DFT results

| Crystal | Symmetry | System | Theory | Remark | Result |
|---|---|---|---|---|---|
| Ru2Al3 | I4/mmm, no. 139 | silicon diffusing by the vacancy mechanism, from substitutional Si on the Ru sublattice plus an Ru vacancy, the most stable pair having Si on an Al site | PBEsol on r2SCAN geometries | not checked against measurements; an upper bound; activation energies built on it missed their lab check | barrier to migration parallel to the (001) plane 3.19 eV; highest saddle-point energy for solute jumps, relative to the most stable solute–vacancy pair 2.87 eV |
| Mo2C | Pbcn | Mn migration by the interstitial mechanism, axes a < c < b | optB86b-vdW on r2SCAN geometries | not checked against measurements; a lower path may be missing | migration barrier Em (∥ [001]) 0.95 eV; Em (3D) 0.95 eV; transition-state solution energy of Mn, highest saddle, vs. elemental bulk Mn 4.60 eV |
| W2C | P-31m, no. 162 | niobium hopping between interstitial positions | r2SCAN | not checked against measurements | migration barrier Em (∥ [001]) 1.67 eV; Em (3D) 1.78 eV; transition-state solution energy of Nb, highest saddle, vs. elemental bulk Nb 6.97 eV; energy of the true interstitial relative to the lowest-energy configuration, in which it occupies a host site 0.59 eV; Em for the direct interstitial mechanism, solute never residing on a host site 1.18 eV |
| MoN | Pnma | Li migration by the interstitial mechanism, axes b < c < a | PBEsol on r2SCAN geometries | not checked against measurements; the perfect host can distort, which makes this less sure | migration barrier Em (∥ [010]) 2.99 eV; upper bound on the 3D migration barrier 3.48 eV; transition-state solution energy of Li, highest saddle, vs. elemental bulk Li 5.64 eV |
| TiSi | Pnma, no. 62 | nickel diffusing by the vacancy mechanism, Ti-site substitution plus Ti vacancy, b < c < a cell convention | optB86b-vdW on r2SCAN geometries | not checked against measurements; activation energies built on it missed their lab check | migration barrier Em (∥ [010]) 3.13 eV; upper bound on the 3D migration barrier 3.58 eV; highest saddle-point energy for solute jumps, relative to the most stable solute–vacancy pair 0.86 eV |
| theta-Al2O3 | - | palladium hopping between interstitial positions, path: the lowest for long-range travel along one line, charge +2 | HSE06 | not checked against measurements | migration barrier 1.14 eV |
| Mo | Im-3m | K migration by the vacancy mechanism, on Mo's site, paired with a vacancy of Mo | PBEsol on r2SCAN geometries | not checked against measurements | Em (3D) 1.93 eV; highest saddle-point energy for solute jumps, relative to the most stable solute–vacancy pair 1.93 eV; impurity–vacancy binding energy (positive if attractive) 1.08 eV |
| Nb2N | P-31m, no. 162 | yttrium diffusing by the vacancy mechanism, Nb-site substitutional–vacancy pair, vacancy also on the Nb site | r2SCAN | not checked against measurements; activation energies built on it missed their lab check | barrier to migration parallel to the (001) plane 3.40 eV; upper bound on the 3D migration barrier 3.64 eV; highest saddle-point energy for solute jumps, relative to the most stable solute–vacancy pair 2.02 eV |
| WSi2 | I4/mmm, no. 139 | vanadium hopping between interstitial positions | optB86b-vdW on r2SCAN geometries | not checked against measurements | barrier to migration parallel to the (001) plane 0.92 eV; Em (3D) 1.92 eV |
| NbB2 | P6/mmm, no. 191 | scandium diffusing by the vacancy mechanism, Nb-site substitutional–vacancy pair, vacancy also on the Nb site | optB86b-vdW on r2SCAN geometries | not checked against measurements; activation energies built on it missed their lab check | barrier to migration parallel to the (001) plane 6.13 eV; upper bound on the 3D migration barrier 8.70 eV; highest saddle-point energy for solute jumps, relative to the most stable solute–vacancy pair 5.25 eV |
| diffusion of the pair of substitutional Mn and a vacancy on Ru sites along the Σ3 (111)[1-10] symmetric tilt grain boundary in CsCl-type RuAl | - | - | PBEsol | not checked against measurements | ΔEm ([1-10]) 2.59 eV; ΔEm ([11-2]) 2.59 eV; lowest-direction migration energy relative to bulk 0.17 eV; migration barrier in the easiest direction minus the bulk's, plus the segregation energy -0.71 eV |
| TiSi2 | Cmcm | Ni migration by the vacancy mechanism, on Si's site, paired with a vacancy of Si, axes a < c < b | RPBE on r2SCAN geometries | not checked against measurements; activation energies built on it missed their lab check | barrier to migration parallel to the (010) plane 1.27 eV; upper bound on the 3D migration barrier 2.24 eV; highest saddle-point energy for solute jumps, relative to the most stable solute–vacancy pair 1.27 eV |